Crystal  System  Theory  Remark  ¹⁷O C_Q [MHz]
InGaZnO₄ (amorphous, low density, 5.53 g/cm³)  O atom (bonded to 5 Zn; 3.52 Å from the defect) at an O vacancy (charge 0; the missing O was bonded to 1 In, 2 Ga and 1 Zn; nearest metals Ga at 1.7 Å, Zn at 1.8 Å, In at 2.4 Å, Ga at 2.5 Å and Ga at 3.4 Å)  HSE06 on r2SCAN geometries  such values missed their lab check; a learned potential made the glass  2.56